Calculated properties

## SrZrTeO6 (space group P312), at 3 GPa
DFT (r2SCAN) results
absorption edge at α = 10 μm⁻¹: 4.707 eV
589 nm reflectivity: 10.08 %
RI at 589 nm: 1.930
imaginary refractive index (589 nm): 0.000
RI at 193 nm: 2.129
imaginary refractive index (193 nm): 0.441